Computed values

Co$_{2}$Cu$_{2}$Al (I4/mmm)
functional: EAM (force field)
lowest optical-branch frequency at the BZ center (negative for an imaginary mode): 134.7 cm-1

Zn$_{5}$S$_{2}$Se$_{2}$Te (I$\bar{4}$m2)
functional: Stillinger-Weber (force field)
lowest optical-branch frequency at the BZ center (negative for an imaginary mode): 54.19 cm-1

ZrWC (P3m1)
functional: PBE
lowest optical-branch frequency at the BZ center (negative for an imaginary mode): 128.6 cm-1

AuCuSn$_{2}$ (P$\bar{6}$m2)
functional: PBE
lowest optical-branch frequency at the BZ center (negative for an imaginary mode): 45.01 cm-1

Hg2ZnTe3 (Imm2)
functional: Stillinger-Weber (force field)
lowest optical-branch frequency at the BZ center (negative for an imaginary mode): 46.70 cm-1

BeCd$_{2}$SSe$_{2}$ (Imm2)
functional: PBE
lowest optical-branch frequency at the BZ center (negative for an imaginary mode): 44.42 cm-1

ordered Sc$_{0.6}$In$_{0.4}$N (I4/mmm)
functional: PBEsol
lowest optical-branch frequency at the BZ center (negative for an imaginary mode): 105.5 cm-1

Pb5S4Se (C2/m)
functional: MACE-MPA-0 (machine-learned potential)
lowest optical-branch frequency at the BZ center (negative for an imaginary mode): 19.55 cm-1

TiNbP2 (Imm2)
functional: MACE-MPA-0 (machine-learned potential)
lowest optical-branch frequency at the BZ center (negative for an imaginary mode): 155.2 cm-1

PtCu$_{6}$ (C2/m)
functional: PET-OMAD-S (machine-learned potential)
lowest optical-branch frequency at the BZ center (negative for an imaginary mode): 76.71 cm-1

Cd2HgS2Te (P3m1)
functional: PET-MAD-S 1.6 (machine-learned potential)
lowest optical-branch frequency at the BZ center (negative for an imaginary mode): 24.91 cm-1

InGaAlSb3 (P3m1)
functional: PBE
lowest optical-branch frequency at the BZ center (negative for an imaginary mode): 35.33 cm-1

GaAlPSb (P3m1)
functional: PBE
lowest optical-branch frequency at the BZ center (negative for an imaginary mode): 53.25 cm-1

MnPd$_{4}$Zn (P2$_{1}$/m)
functional: MACE-MPA-0 (machine-learned potential)
remark: not the ground state
lowest optical-branch frequency at the BZ center (negative for an imaginary mode): 57.12 cm-1

NiSnO2Cl2 (Pmm2)
functional: LDA
lowest optical-branch frequency at the BZ center (negative for an imaginary mode): 98.27 cm-1

RuIrGaAl (P4mm)
functional: PET-OMat-S (machine-learned potential)
lowest optical-branch frequency at the BZ center (negative for an imaginary mode): 103.8 cm-1

TiMoCu$_{2}$ (Pmn2$_{1}$)
functional: EAM (force field)
lowest optical-branch frequency at the BZ center (negative for an imaginary mode): -76.84 cm-1

LiAsSe$_{2}$ (C2/m)
functional: PET-MAD-S 1.6 (machine-learned potential)
lowest optical-branch frequency at the BZ center (negative for an imaginary mode): 54.61 cm-1

Ni3In2Bi2 (C2/m)
functional: SevenNet-0 (machine-learned potential)
lowest optical-branch frequency at the BZ center (negative for an imaginary mode): 45.72 cm-1

Fe5Ni (R-3m)
functional: MACE-MPA-0 (machine-learned potential)
lowest optical-branch frequency at the BZ center (negative for an imaginary mode): 69.05 cm-1

ordered Cd$_{0.8}$Zn$_{0.2}$Te (R3m)
functional: PET-OMAD-S (machine-learned potential)
lowest optical-branch frequency at the BZ center (negative for an imaginary mode): 22.04 cm-1

ordered Hf$_{0.5}$Ti$_{0.5}$Ge (Amm2)
functional: PBEsol
lowest optical-branch frequency at the BZ center (negative for an imaginary mode): 41.29 cm-1

In$_{3}$GaAlSb$_{5}$ (R3m)
functional: PET-OMat-S (machine-learned potential)
lowest optical-branch frequency at the BZ center (negative for an imaginary mode): 22.26 cm-1

TaVN$_{2}$ (P$\bar{6}$m2)
functional: PET-MAD-S 1.6 (machine-learned potential)
lowest optical-branch frequency at the BZ center (negative for an imaginary mode): 223.4 cm-1

MnFe$_{2}$Ni$_{3}$ (P2/m)
functional: PET-OMat-S (machine-learned potential)
lowest optical-branch frequency at the BZ center (negative for an imaginary mode): 113.0 cm-1

TiNiAl$_{4}$ (Amm2)
functional: MEAM (force field)
lowest optical-branch frequency at the BZ center (negative for an imaginary mode): 143.5 cm-1

CrSnO$_{4}$ (Cmmm)
functional: PET-OMat-S (machine-learned potential)
lowest optical-branch frequency at the BZ center (negative for an imaginary mode): -192.5 cm-1

CdZnNCl (R3m)
functional: PBEsol
lowest optical-branch frequency at the BZ center (negative for an imaginary mode): 50.95 cm-1

InAlPSb (P3m1)
functional: PBE
lowest optical-branch frequency at the BZ center (negative for an imaginary mode): 48.81 cm-1

LiO$_{4}$I (I4$_{1}$/a)
functional: PBE+D3(BJ)
lowest optical-branch frequency at the BZ center (negative for an imaginary mode): 60.70 cm-1
average high-frequency dielectric constant: 3.945
n$_{avg}$ (long-wavelength limit, mean over directions): 1.986

PdAuSn8 (C222)
functional: PET-OMat-S (machine-learned potential)
lowest optical-branch frequency at the BZ center (negative for an imaginary mode): 34.52 cm-1

InAlO$_{3}$ (R3m)
functional: PBEsol
lowest optical-branch frequency at the BZ center (negative for an imaginary mode): 179.9 cm-1
average high-frequency dielectric constant: 4.011
n$_{avg}$ (long-wavelength limit, mean over directions): 2.003
n$_{e}$ − n$_{o}$: -0.068